DFT results

V_In defect in the interface region of Al₂O₃ on In₀.₅Ga₀.₅As(110), interface 2 (lower In₀.₅Ga₀.₅As (110) vs Al₂O₃), 2.6 Å into In₀.₅Ga₀.₅As, site with 4 As bonds by TASK (remark: one site in one model; one charge is only metastable; the defect moves or rebonds away from this site; includes a wider rearrangement of the stack; not converged with the cell's size; an unsure charge correction; the same calculation in HSE06 missed its lab check) → (+1/-1) charge transition level above the VBM of In₀.₅Ga₀.₅As -0.50 eV
cubic diamond (carbon), substitutional nitrogen dopant adjacent to a monovacancy (N_C–V_C), M_tot = 0 μ_B at q = +1, M_tot = 1 μ_B at q = 0 by DFT-r2SCAN (remark: may be a broken-symmetry spin state; such barriers missed their lab check, and real ones can be far lower) → classical hole-capture energy barrier from the crossing of the configuration-coordinate curves, initial charge 0 0.29 eV, activation barrier for capture of a hole at charge 0, Marcus model 0.26 eV
(0001) surface of LaF₃, ligand transfer F* + B(CH3)3 → CH3* + BF(CH3)2, which hands CH3 to a top La atom (originally bonded to 9 F), 1.33 nm² supercell by RPBE//r²SCAN+rVV10 (remark: not checked against measurements) → reactant adsorption energy before reaction (negative means binding) 0.47 eV, ΔE (separated reactants → separated products) 1.52 eV, reaction energy with products still adsorbed, relative to the separated reactants 1.71 eV, ΔE_des of the gaseous product -0.19 eV
amorphous Ta₂O₅ with a surface OH density of 4.7 nm⁻², Hf atom (in C4H12HfN2; bonded to 2 N, and to 3 O of the surface) of the adsorbed product of the step O-H* + O-Hf(NMe2)3* → (O)2Hf(NMe2)2* + HNMe2 (earlier: Hf(NMe2)4 binds at O-H and loses NMe2 as HNMe2), adsorbed at an areal density of 0.79/nm² by HSE06 ΔSCF on r²SCAN+rVV10 geometries (remark: its lab check passed, but had no case like this; one small patch, and a learned potential made the glass; the surface is metastable, as it has a lower form; its calibration, in a metal, may not carry over; the product may have lower forms; less sure for a transition metal in a compound) → EB(Hf 4f7/2) (adsorbate-free surface E_vac = 0, calibrated to one experimental line) 20.52 eV
alpha-cristobalite SiO₂ (101) surface carrying 4.9 × 10¹⁴ single silanols/cm², band of the Si-O stretch of O bonded to Hf and Si (mixed with the Hf-O stretch of O bonded to Hf and Si; one mode per cell) at the reacting site before the step O-HfCl3* + H2O2 → O-HfCl2(OOH)* + HCl (earlier: HfCl4 binds at O-H and loses Cl as HCl), 1.6 nm² surface cell by HSE06-D3(BJ) → d_avg of the bonds involved in the stretching mode 1.617 angstrom
a-InGaZnO (In:Ga:Zn = 10:1:1), O atom (bonded to 3 In and 1 Zn; 2.86 Å from the defect) at an O vacancy with one H 2.5 Å away (charge -1; as H on metal; the missing O was bonded to 2 In and 1 Ga; the metals nearest to the vacant site are In at 1.4 Å, Ga at 1.6 Å, In at 2.2 Å, In at 3.2 Å and In at 3.5 Å) by LAK on r²SCAN geometries (remark: such values missed their lab check; a learned potential made the glass; metals trap two of the electrons, and in HSE06 such forms are almost never as stable as charge +1) → ¹⁷O quadrupole coupling constant (C_Q) -1.62 MHz
reaction Ru(dmbd)(CO)3* + O* → Ru(dmbd)(CO)2* + CO2* on Ru(10-15), dmbd: 2,3-dimethylbutadiene by rev-vdW-DF2 (remark: this method puts whole depositions too far uphill; a bond is so stretched that an adsorbate may be little more than its pieces) → surface reaction energy ΔE, each adsorbate in its own cell -0.12 eV
hydroxylated In₂O₃(111) (bixbyite) carrying 3.4 bridging OH groups per nm², etch step *In + *OH + HF(g) + NH3(g) → *In-F + H2O(g) + NH3(g) (HF turning OH into H2O, with NH3 as the proton's relay), cell area 1.78 nm² by r²SCAN+rVV10 (remark: the saddle covers only a later part of the step; charges from the smooth valence density) → Bader charge on the reacting O in the TS -1.32 e, Bader charge on the reacting F in the TS -0.80 e, Bader charge on the reacting N in the TS -1.37 e
diffusion of the pair of substitutional Ti and a vacancy on Al sites along the Σ3 (112)[11̄0] symmetric tilt grain boundary in CsCl-type RhAl by DFT-PBEsol (remark: not checked against measurements) → segregation energy of the defect from the RhAl lattice interior (negative = trapped at the boundary) -0.02 eV
amorphous In-Ga-O with In:Ga = 3:1, O atom (bonded to 3 In; 3.23 Å from the defect) at an O vacancy (charge 0; the missing O was bonded to 4 In; nearest metals In at 1.5 Å, In at 2.2 Å, In at 2.2 Å, In at 2.5 Å and In at 3.7 Å) by DFT-r2SCAN (remark: not checked against measurements; a learned potential made the glass; with the core hole its sign may differ) → initial-state ΔBE(O 1s) vs. the O mean in the defect-free film -0.04 eV, O 1s binding energy shift in the initial-state approximation, relative to the same atom without the defect 0.06 eV
amorphous In-Ga-O with In:Ga = 1:2, Ga atom (bonded to 5 O; 2.59 Å from the defect) at an O vacancy holding one H (charge -1; as H on metal; the missing O was bonded to 2 Ga; nearest metals Ga at 1.4 Å, Ga at 1.7 Å, Ga at 2.6 Å, In at 2.9 Å and In at 3.5 Å) by DFT-r2SCAN (remark: such values missed their lab check; a learned potential made the glass; metals trap two of the electrons, and in HSE06 such forms are almost never as stable as charge +1) → ⁷¹Ga NMR quadrupolar coupling parameter C_Q 18.9 MHz, EFG asymmetry parameter η 0.40
β-gallium oxide, iron substitutional on gallium adjacent to a magnesium substitutional on gallium (Fe_Ga–Mg_Ga), charge -1, spin 5/2, on the Ga site with 6 O at a mean 2.00 Å and the Ga site with 6 O at a mean 2.00 Å, about C1 symmetry, nucleus: O with 2 Ga at 1.84 to 1.97 Å, 1 Fe at 2.07 Å and 1 Mg at 2.14 Å, 2.07 Å from the atom with the most spin by PBEsol on HSE06 geometries (remark: the sign means little, as η is near 1) → nuclear quadrupole coupling constant of ¹⁷O -3.33 MHz
amorphous SiO₂ with an amorphous Al₂O₃ overlayer, O atom (bonded to 2 Si at 1.60 to 1.61 Å with an angle of 150°; 2.4 Å from the defect's centre; 6.4 Å into the amorphous SiO2 from the other interface) at an O vacancy (charge 0; 5.9 Å into the amorphous SiO2 from the interface) in a stack by DFT-HSE06 (remark: one small model of the interface) → ground-state IAO charge of O -0.92 e
bilayer of α-In2Se3-type In2S3 (fourfold side down) on α-In2Se3-type In2S3 (fourfold side up) midway between AcBbA BcCaB and AcBbA CaAbC stacking, with +2% biaxial strain applied, stacking notation starts at the bottom, capitals mark anions by optB86b-vdW (remark: not checked against measurements; a layer's own planes slip at some shifts, so it may keep its form only by symmetry) → energy difference from the AcBbA BcCaB-stacked bilayer 23.90 meV per unit cell, interlayer spacing d (between the facing atomic planes) 3.070 angstrom
gas-phase dissociative ionization e⁻ + SbCl2(OtBu) → SbCl2 + OtBu⁺ (rearranged) + 2 e⁻ by PBE0-D3(BJ)//ωB97X-D3(BJ) (remark: not checked against measurements) → 0 K thermochemical limit for the reaction 8.88 eV
Zn₂SnO₄ (P₄₁₂₂) doped with 1.5×10^21 cm^-3 Al on Zn sites (6.25% substitution), ordered array of neutral impurities, 6 nearest-neighbor O, pure host's r2SCAN lattice, local symmetry 2, spin-orbit coupling neglected by HSE06 on r²SCAN geometries (remark: this method missed its lab check) → Burstein–Moss shift ΔEBM (undoped host, rigid bands, same electron concentration) 1.384 eV, optical mass m_opt of the unperturbed host bands filled to the same electron concentration 0.454 m₀, unscreened plasma energy of the undoped host in the rigid-band approximation at the same electron concentration 2.17 eV